GLLB-SC predicts that BaSrCd4As4 (P-3m1) (1 + 1 superlattice) has an average electron effective mass of 0.08 m0.

GGA-PBE gives Ge2N2O (Cmc2_1) an average electron effective mass of 0.33 m0.

PBEsol+D3(BJ) predicts that ordered Al0.5Ga0.5P (P-4m2) (4:4 superlattice) has an average electron effective mass of 0.36 m0.

GGA-PBE gives GaAlP2O8 (C2) (2:2 superlattice) an average electron effective mass of 0.69 m0.

GGA-PBE predicts that lead dibromide (P4_2/mnm) (remark: doubtful) has an average electron effective mass of 0.33 m0.

r²SCAN+rVV10 predicts that CuAu-ordered Ga2PAs (P-4m2) has an average electron effective mass of 0.32 m0.

GGA-PBEsol gives ZnCd2Se2Te (Imm2) an average electron effective mass of 0.05 m0.

PBE+D3(BJ) predicts that Zn2CdMgTe4 (P3m1) (1:1 superlattice) has an average electron effective mass of 0.10 m0.

GGA-PBE gives yttrium scandate (P6_3/mmc) an average electron effective mass of 0.93 m0.

AM05 predicts that rock-salt strontium sulphide has an average electron effective mass of 0.41 m0.

GGA-PBEsol predicts that ordered AlSb0.25As0.75 (P3m1) has an average electron effective mass of 0.14 m0.

PBEsol+D3(BJ) gives Al2LaSbO6 (P4/mmm) (2 + 2 superlattice) an average electron effective mass of 0.52 m0.